Calculated properties

AlIn<sub>4</sub>As<sub>4</sub>Sb [I-4m2] / DFT-HSE06 / calculated widest gap near the Fermi level 0.482 eV / calculated gap between filled and empty levels 0.482 eV
MgFePd6 [P4/mmm] / DFT-PBEsol / volume 14.4 Å³ per atom
SnCd<sub>2</sub>GeAs<sub>4</sub> [I-4] / DFT-r2SCAN / lattice constant a 6.059 Å / lattice constant c 11.68 Å
PdLiRbF<sub>6</sub> (11-20) [P312], thickness t = 10.5 Å / r²SCAN+D3(BJ)-ATM / ionization potential 7.61 eV
Co<sub>4</sub>Rh<sub>2</sub>Ir (100) [C2/m], thickness t = 12.7 Å / DFT-PBEsol / work function 4.75 eV
Ga<sub>2</sub>Cu<sub>2</sub>MgSr [C2/m], Zn replacing Mg (ZnMg), 1-in-4 replacement / DFT-r2SCAN / density of states within about 0.4 eV of the Fermi level 0.354 states/eV per atom
L12 Cu<sub>3</sub>Pt, Ti replacing Pt (TiPt), 1-in-8 replacement / DFT-PBEsol / substitution energy 0.35 eV
Cr2PdTe6 [P-31m], sheet, 1 layer / vdW-DF-C09 (remark: doubtful: it includes the strain energy of another functional's geometry) / formation energy 0.00 eV per atom
Mo<sub>3</sub>Cs<sub>2</sub>As<sub>3</sub> [P-6m2], P replacing As (PAs) (site 2 of 2), 1-in-12 replacement / DFT-r2SCAN / density of states within about 0.4 eV of the Fermi level 0.511 states/eV per atom
In<sub>3</sub>Ag<sub>2</sub> (100) [P4/mbm], thickness t = 11.2 Å / DFT-HSE06 (remark: doubtful) / work function 4.09 eV
AgLa<sub>4</sub>Mg<sub>3</sub> [P4/mmm] / DFT-r2SCAN / density of states within about 0.4 eV of the Fermi level 0.988 states/eV per atom
In<sub>5</sub>Ir<sub>2</sub> (001) [C2/c], thickness t = 7.6 Å / DFT-r2SCAN / calculated band gap 0.00 eV
In<sub>2</sub>Pt<sub>3</sub> [P6<sub>3</sub>/mmc], Si replacing In (SiIn) (site 3 of 3), 1-in-16 replacement / vdW-DF3-opt2 (remark: doubtful: it includes the strain energy of another functional's geometry) / substitution energy 0.00 eV
CrPt2Pd [P4/mmm] / DFT-r2SCAN / density of states within about 0.4 eV of the Fermi level 1.150 states/eV per atom / spin polarisation near the Fermi level 44.62 % / largest spin moment on one atom 3.241 μB
Cs<sub>2</sub>IBr<sub>3</sub> [Cm] / DFT-PBEsol / volume 47.1 Å³ per atom
HfO2 [Pca21], Y substituting for Hf, 6.25% Y / AM05 (remark: doubtful: the moment doesn't fit the electron count, so bands are partly filled on this k-mesh) / net spin moment of the cell 0.791 μB / largest spin moment on one atom 0.062 μB
InCrO3 [Pnma], (100) surface, 8.0 Å film / DFT-r2SCAN (remark: not the ground state) / net magnetic moment 0.60 μB per atom
Ag<sub>2</sub>Au<sub>8</sub>Sc (100) [C2/m], thickness t = 14.3 Å / DFT-HSE06 (remark: doubtful: it includes the strain energy of another functional's geometry) / surface energy 0.95 J/m²
Pb<sub>2</sub>MgS<sub>2</sub>Se [P3m1], neutral missing S atom (VS) (next to 3 Mg and 3 Pb), pure-element reservoirs, 24-atom supercell / MACE-MPA-0 (machine-learned potential) / formation energy 2.28 eV
SnBiO<sub>2</sub>Br [Fmm2] / DFT-PBEsol / formation energy -1.30 eV per atom
Mo<sub>3</sub>Ta<sub>2</sub>S<sub>5</sub>Se<sub>5</sub> [Cm] / rVV10 / formation energy -0.84 eV per atom
Ni<sub>9</sub>Mn<sub>2</sub>Sb [P4/mmm], Sn replacing Sb (SnSb), 1-in-4 replacement / DFT-PBEsol / density of states within about 0.4 eV of the Fermi level 1.007 states/eV per atom / spin polarisation near the Fermi level 10.10 % / net spin moment of the cell 37.93 μB / largest spin moment on one atom 3.137 μB
PdRhLa<sub>4</sub> (101) [P4/mcc], thickness t = 4.7 Å / WC / work function 1.89 eV
Ni<sub>4</sub>Co [R-3m], neutral missing Co atom (VCo), 35-site supercell / PBEsol+DMFT / largest lasting moment of a d shell in the paramagnet 1.130 μB / largest instantaneous moment of a d shell 1.718 μB